We ran RPBE on diffusion of the interstitial F along the Σ9 (221)[1-10] symmetric tilt grain boundary in CsCl-type NiAl (remark: not checked against measurements) and found that its segregation energy relative to the same defect in bulk NiAl (negative = favourable) is -2.12 eV.